Computed values

| crystal | symmetry | system | theory | remark | result | expt. |
|---|---|---|---|---|---|---|
| LuInAsCl | - | sheet | DFT-PBEsol | doubtful | electron affinity (EA) 3.31 eV | - |
| WMoO$_{6}$ | P4cc, tetragonal | neutral O vacancy (V$_\text{O}$) (next to 1 W), 32-atom cell, from the pure elements | PW91 | doubtful: it includes the strain energy of another functional's geometry | formation energy E$_{f}$ 2.75 eV | - |
| Bi$_{4}$O$_{4}$IBr$_{3}$ | Pm, monoclinic | - | DFT-PBEsol | - | formation energy -1.12 eV/atom | - |
| (11-20)-oriented GaAlN$_{2}$ surface | P3m1, trigonal | 9.4 Å film | DFT-PBE | - | valence band maximum below the vacuum level 5.82 eV | - |
| PbO | P4/nmm | sheet, 2 layers | rVV10 | - | cleavage energy 0.46 J/m² | - |
| CsOs2O6 | I41/amd | Cl substituting for O, 1 in 24 | DFT-PBE | - | density of electronic states g(E) within roughly 0.4 eV on either side of the Fermi level 0.530 states/eV per atom | - |
| Cd2TeS | P-4m2 | - | PET-OMat-S (machine-learned potential) | - | average volume per atom 31.0 Å³ per atom | - |
| (010)-oriented SnSi$_{2}$ surface | Imm2, orthorhombic | 18.6 Å film, hydrogen-capped | HSE06@PBE | - | electron affinity (EA) 3.69 eV | - |
| (101)-oriented bismuth oxyselenide surface | I4/mmm, tetragonal | 7.5 Å film | DFT-PBE | - | surface energy γ 0.33 J/m² | - |
| Si$_{2}$CGe | P3m1, trigonal | - | GFN1-xTB (tight binding) | - | density of electronic states g(E) within roughly 0.4 eV on either side of the Fermi level 0.078 states/eV per atom | - |
| SrCaTiSnO$_{6}$ | I-4, tetragonal | - | DFT-PBE | - | formation energy -2.67 eV/atom | - |
| HfZr$_{3}$Se$_{8}$ | P-3m1, trigonal | sheet, 3 layers | r²SCAN+rVV10 | - | electron affinity (EA) 5.30 eV | - |
| CdHgCl$_{4}$ | C2/m, monoclinic | sheet, 2 layers | PBE+D3(BJ) | - | average nearest-neighbor distance 2.663 Å; height difference Δz between the highest and lowest atoms 8.818 Å; average interlayer spacing 5.876 Å | - |
| germanium | P4$_{3}$2$_{1}$2, tetragonal | Si substitutional (Si$_\text{Ge}$) (site 1 of 2), 1 in 24 | DFT-r2SCAN | doubtful: it includes the strain energy of another functional's geometry | energy of substitution 0.25 eV | - |
| Ga$_{2}$Al$_{2}$SiO$_{8}$ | C2/m, monoclinic | - | MACE-MPA-0+D3(BJ) (machine-learned potential) | - | formation energy -2.68 eV/atom | - |
| Cs$_{2}$PbCdBr$_{5}$Cl | Pmmm, orthorhombic | - | DFT-r2SCAN | - | average distance from Cl to its 2 nearest neighbors 2.858 Å | - |
| Sb$_{4}$Se$_{3}$Te$_{3}$ | C2/m, monoclinic | - | DFT-PBE | - | minimum interatomic distance 2.782 Å | - |
| (100)-oriented SiGeO$_{4}$ surface | Cmmm, orthorhombic | 6.1 Å film | DFT-PBE | - | surface energy γ 0.74 J/m² | - |
| ZrSnTe$_{4}$ | - | sheet | DFT (LDA) | - | density of electronic states g(E) within roughly 0.4 eV on either side of the Fermi level 0.429 states/eV per atom | - |
| Au$_{3}$Cu$_{3}$Sn$_{5}$Bi | P3m1, trigonal | - | DFT-r2SCAN | - | density of electronic states g(E) within roughly 0.4 eV on either side of the Fermi level 0.346 states/eV per atom | - |
| cubic zinc telluride | - | Sb on the Te site (Sb$_\text{Te}$), 1 in 16 | DFT-PBE | - | energy of substitution 1.43 eV | - |
| MgMn$_{4}$O$_{6}$ | P-1, triclinic | Fe on the Mn site (Fe$_\text{Mn}$) (site 1 of 2), 1 in 12 | DFT-PBEsol | - | unit-cell edge length a 4.954 Å; lattice parameter b 5.254 Å; unit cell dimension c 5.696 Å; doped-site bond distance d$_{avg}$, averaged over the 4 nearest neighbours 1.953 Å; relative change in mean atomic volume -0.383 % | - |
| BiSbTe$_{3}$ | Cm, monoclinic | - | PET-MAD-S 1.6+D3(BJ) (machine-learned potential) | - | modulus of rigidity (Hill average) 15.64 GPa; isotropic Young's modulus in the Voigt–Reuss–Hill (VRH) scheme 39.55 GPa | - |
| Al3BP4 | Cm | (010) surface, 3.7 Å film | DFT-PBE | - | valence band maximum below the vacuum level 5.75 eV | - |
| herzenbergite (tin monosulfide) | - | (110) surface, 5.7 Å film | HSEsol | - | electron affinity (EA) 4.34 eV | SnS (Pnma): electron affinity = 3.65 eV (single crystal, 300 K, XPS and IPES) |
| Hf6SnSiO16 | C2/m | - | TPSS | doubtful: it includes the strain energy of another functional's geometry | ΔE$_{mix}$ vs. C2/m Hf$_{3}$SiO$_{8}$ and C2/m Hf$_{3}$SnO$_{8}$ 21.29 meV per atom | - |
| (100)-oriented rutile vanadium dioxide surface | P4$_{2}$/mnm, tetragonal | 6.9 Å film | DFT-PBEsol | doubtful | surface energy γ 0.79 J/m² | - |
| Sn$_{3}$S$_{4}$Se$_{2}$ | Cm, monoclinic | sheet, 1 layer | PBE+D3(BJ) | - | average nearest-neighbor distance 2.614 Å; height difference Δz between the highest and lowest atoms 3.133 Å; unit-cell edge length a 3.719 Å; lattice parameter b 19.30 Å | - |
| CaHfCd$_{6}$ | P4/mmm, tetragonal | neutral Hf vacancy (V$_\text{Hf}$), 32-atom cell, from the pure elements | PET-OMat-S (machine-learned potential) | - | formation energy E$_{f}$ 0.50 eV | - |
| SbBN$_{2}$ | P3m1, trigonal | - | r²SCAN+rVV10 | doubtful: the average over energy may be far from the value at the Fermi level itself, and can even change the other way | density of electronic states g(E) within roughly 0.4 eV on either side of the Fermi level 0.012 states/eV per atom | - |
| NaLiTaNbO6 | R3 | - | DFT-PBEsol | doubtful: it includes the strain energy of another functional's geometry | formation energy -2.64 eV/atom | - |
| CaPd$_{3}$O$_{4}$ | Pm-3n, cubic | N on the O site (N$_\text{O}$), 1 in 16 | DFT-PBEsol | - | unit-cell edge length a 5.726 Å; doped-site bond distance d$_{avg}$, averaged over the 3 nearest neighbours 1.958 Å; relative change in mean atomic volume -0.131 % | - |